Fe$_6$Mo$_2$CrSi$_3$ in Immm, no. 71 by DFT (PBEsol) => average distance from Mo to its 8 nearest neighbors 2.464 Å
Nb6Mo5W in Imm2 by DFT (r2SCAN) => average distance from Mo to its 8 nearest neighbors 2.786 Å